crystal, space group, case, experiment, functional, result
La2OS2, Ibam, -, -, r2SCAN, lattice constant a 6.511 Å; lattice constant b 11.69 Å; lattice constant c 5.937 Å
Y5Rh2Au, "Fmmm, orthorhombic", "In replacing Au, 1 out of 4", -, r2SCAN, lattice constant a 10.77 Å; lattice constant b 10.77 Å; lattice constant c 13.59 Å; mean distance from the doped site to its 10 nearest neighbours 3.293 Å; change in volume per atom 1.192 %
Sc3Pt2Au, "P4/mmm, tetragonal", "Cu replacing Pt, 1 out of 8", -, r2SCAN, lattice constant a 3.294 Å; lattice constant c 10.07 Å; mean distance from the doped site to its 8 nearest neighbours 2.840 Å; change in volume per atom -0.359 %
LN-type ZnTiO3, -, "In replacing Ti, 1 out of 14", -, r2SCAN, lattice constant a 5.099 Å; lattice constant c 13.81 Å; mean distance from the doped site to its 3 nearest neighbours 2.083 Å; change in volume per atom 1.023 %
WMoSeTe3, P3m1, "Bi substituting for Mo (site 1 of 2), 1 in 6", -, r2SCAN+rVV10, lattice constant a 3.522 Å; lattice constant c 27.98 Å; mean distance from the doped site to its 6 nearest neighbours 3.009 Å; change in volume per atom 3.014 %
YSi2, "Fddd, orthorhombic", -, YSi2 (phase not stated): density 4.39 g/cm³, PBEsol, lattice constant a 5.528 Å; lattice constant b 5.535 Å; lattice constant c 14.68 Å; density 4.291 g/cm³; mean distance to the nearest neighbour 2.561 Å; mean distance from Si to its 3 nearest neighbours 2.355 Å
Hf3Ta2S3Se7, P3m1, -, -, r2SCAN+D3(BJ), lattice constant a 3.610 Å; lattice constant c 30.60 Å
In3AsSb2, "P3m1, trigonal", -, -, r2SCAN, lattice constant a 4.535 Å; lattice constant c 22.22 Å
Y3CuSiSe7, P63, "I substituting for Se (site 2 of 3), 1 in 14", -, r2SCAN, lattice constant a 10.43 Å; lattice constant c 6.029 Å; mean distance from the doped site to its nearest neighbour 2.563 Å; change in volume per atom 2.101 %
Y2SSeH2, P-3m1, -, -, r2SCAN, lattice constant a 3.804 Å; lattice constant c 7.635 Å
Cu4Sn3Bi, "Pmm2, orthorhombic", "Pb replacing Bi, 1 out of 4", -, r2SCAN, lattice constant a 4.198 Å; lattice constant b 5.053 Å; lattice constant c 7.282 Å; mean distance from the doped site to its 6 nearest neighbours 2.775 Å; change in volume per atom -0.182 %
H-phase Ti2AlC, -, "Ca replacing Ti, 1 out of 16", -, r2SCAN, lattice constant a 3.082 Å; lattice constant c 13.89 Å; mean distance from the doped site to its 3 nearest neighbours 2.393 Å; change in volume per atom 3.064 %